Computed values

## CaF2 (space group Fm-3m), Na on Ca's site, net spin 1 μB at charge 0 and 0 μB at charge -1
HSE results
configuration-coordinate difference ΔQ between the q = 0 and q = -1 equilibrium geometries: 4.24 amu^½ Å
largest atomic displacement between the 0 and -1 charge states: 0.45 Å

## Ru(0001) slab with an ordered (2×2) overlayer of O adatoms in threefold hcp positions (¼ monolayer), C atom (in C6H8Ru; bonded to 2 H and 2 C; one of 2 alike) of reacted (benzene)(1,3-cyclohexadiene)ruthenium (split into C6H8Ru (on O and Ru) and C6H6 (with no bond to the surface)), adsorption density 0.99 nm⁻²
RPBE ΔSCF on r²SCAN+rVV10 geometries results
remark: its lab check passed, but had no case like this; other products may be lower
E$_{B}$(C 1s) (E$_{F}$ = 0, calibrated to one experimental line): 284.92 eV

## amorphous HfO$_{2}$ with 6.7 OH groups/nm², Cl atom (in Cl4Ta; bonded to Ta; one of 2 alike) of the adsorbed product of the step O-H* + TaCl5 → O-TaCl4* + HCl, adsorption density 0.84 nm⁻²
HSE06 ΔSCF on r²SCAN+rVV10 geometries results
remark: not checked against measurements; one small patch, and a learned potential made the glass; the product may have lower forms
Cl 2p3/2 core-level shift vs. the mean of the 5 Cl atoms bonded to Ta in gas-phase TaCl$_{5}$: -2.48 eV

## inverse spinel SnZn$_{2}$O$_{4}$ (space group P4$_{1}$22), point defect B$_\text{Sn}$
DD-RSH-CAM results
remark: not converged with the cell's size; the carriers may be the host's own; a charge may not be stable; the host's gap may be too wide; this method missed its lab check
charge-state transition level (+3/+2) referenced to the VBM: 1.97 eV
charge-state transition level (+3/+2) under the CBM: 2.81 eV

## α-cristobalite SiO$_{2}$(101) with a single-silanol surface concentration of 4.9 × 10¹⁴ cm⁻², reaction O-Zr(NEtMe)3* → O-Zr(NEtMe)(NMeCHMe)* + HNEtMe (hydrogen transfer between ligands; following O-H* + Zr(NEtMe)4 → O-Zr(NEtMe)3* + HNEtMe; the grafted Zr is bonded to one O and one OH of the surface), cell area 1.63 nm²
HSE06-D3(BJ)//r²SCAN+rVV10 results
remark: not checked against measurements; other bonds change too
activation barrier for the reverse reaction, starting from the adsorbed products: 0.87 eV
overall energy barrier including desorption (largest rise from any state to a subsequent one): 1.67 eV

## gas-phase product complex Hf(N(CH$_{3}$)$_{2}$)3I·HN(CH$_{3}$)$_{2}$ from the protonolysis Hf(N(CH$_{3}$)$_{2}$)4 + HI, singlet spin state
ωB97X-D3(BJ) results
Hf–N distance (bond broken in the reaction): 2.50 Å
Hf-N Mayer bond order (bond broken by the reaction): 0.29
H–I distance (bond broken in the reaction): 3.21 Å
H-I Mayer bond order (bond broken by the reaction): 0.00
Hf-I bond distance (bond that forms during the reaction): 2.79 Å
MBO of the Hf–I bond that forms in the reaction: 0.94

## gas-phase ion-pair formation e⁻ + In(NH2)(NHtBu)2 → In(NH2)(NHtBu)⁻ + NHtBu⁺ (rearranged) + e⁻
r²SCAN-D4//ωB97X-D3(BJ) results
remark: not checked against measurements
thermochemical threshold E$_{th}$(0 K): 5.73 eV

## amorphous 5:1:3 indium-gallium-zinc oxide, O atom (bonded to 2 In and 2 Zn; 3.81 Å from the defect) at an O vacancy holding one H (charge +1; as H on metal; the missing O was bonded to 2 In and 2 Zn; nearest metals In at 1.9 Å, Zn at 2.0 Å, Zn at 2.4 Å, In at 2.6 Å and Ga at 3.5 Å)
HSE06 on r²SCAN geometries results
remark: such values missed their lab check; a learned potential made the glass
¹⁷O quadrupole coupling constant (C_Q): -1.51 MHz